Computed values

SrCuCrS3 in Cmcm; r2SCAN; largest atomic magnetic moment: 2.90 Bohr magnetons; magnetic polarization J: 0.31 T; lowest energy among non-FM spin configurations, referenced to FM: 2 meV per magnetic atom
ZrCu2BeAl2 in Cmmm; r2SCAN; crystal density: 5.56 g/cc; atomization energy per atom: 4.44 eV/atom; DOS at E_F: 0.28 per eV per atom
calcium amide in I4_1/amd, No. 141; an optimally tuned hybrid; calculated E_gap: 5.9 eV
Fe3Co4NiGa2 in R3m, No. 160; PBEsol (remark: the magnetic order is undecided); magnetization M: 1.4 μ_B/atom
Ti6BeAs2 in P-62m, No. 189; r2SCAN; shear modulus G: 95 GPa; elastic modulus: 232 GPa
Cs2CuAuI6 in I4/mmm, No. 139; HSE06; calculated E_gap: 1.3 eV
FeCoRh2 in Fm-3m, No. 225; r2SCAN; largest atomic magnetic moment: 3.34 Bohr magnetons; magnetic polarization J: 1.67 T; absolute spin polarisation at the Fermi level: 77 %; lowest energy among non-FM spin configurations, referenced to FM: 39 meV per magnetic atom
β-cadmium uranate; r2SCAN; compression modulus: 133 GPa
TaFe3B2 in P6/mmm; PBE; largest atomic magnetic moment: 0.32 Bohr magnetons; magnetic polarization J: 0.17 T; absolute spin polarisation at the Fermi level: 48 %; lowest energy among non-FM spin configurations, referenced to FM: 8 meV per magnetic atom
aluminum phosphide in R3m, No. 160; HSE06; calculated smallest direct gap: 3.54 eV; vs measured: AlP (cubic, F-43m): smallest direct gap 3.6 eV (4.2 K, at Γ point)
PtIn2Te4 in I4/m, No. 87; r2SCAN; crystal density: 6.62 g/cc; E_hull (compound itself excluded from the hull): 59 meV per atom; atomization energy per atom: 3.20 eV/atom
LiMnBr3 in R3c, No. 161; r2SCAN+U+rVV10; magnetization M: 0.0 μ_B/atom
ZrPdSn in F-43m; PBEsol; calculated smallest direct gap: 1.03 eV
EuMoO4Cl in P-1; r2SCAN (remark: the magnetic order is undecided); magnetization M: 0.9 μ_B/atom
Cs2CP2 in C2/m; r2SCAN; mean atomic volume: 38 Å3/atom
RbCuNiF6 in F-43m, No. 216; r2SCAN+U; magnetization M: 0.0 μ_B/atom